rev-vdW-DF2 gives CH$_{3}$O adsorbed on a (110) molybdenum surface already carrying 2.3 acetylacetonate groups per square nanometer (1.75 nm² cell, acac: acetylacetonate) (remark: the layer has a lower arrangement that the search missed) a nearest surface Mo distance from adsorbate O of 2.11 Å, a r(C–H) within the adsorbate of 1.10 Å and a r(C–O) within the adsorbate of 1.43 Å.